First-principles data

[a mean-field microkinetic model on rev-vdW-DF2 (worse than guessing on published processes)] thermal Ru ALD on Ru(10-15) (Ru(acac)3 + CH3OH), doses: 10 Pa for 2 s then 100 Pa for 10 s, with 5 s purges, acac: acetylacetonate (remark: this model missed its lab check; every site acts as a step edge in the model; the precursor already loosens a ligand as it lands; the model has no sink for the precursor's carbon, so any that stays limits growth; no growth of Ru, with solid C favoured; that may be false, as this functional puts deposition too far uphill): net areal density of Ru atoms added per cycle at 100 °C = 0.00 atoms/nm², net areal density of Ru atoms added per cycle at 200 °C = 0.00 atoms/nm², net areal density of Ru atoms added per cycle at 400 °C = 0.00 atoms/nm²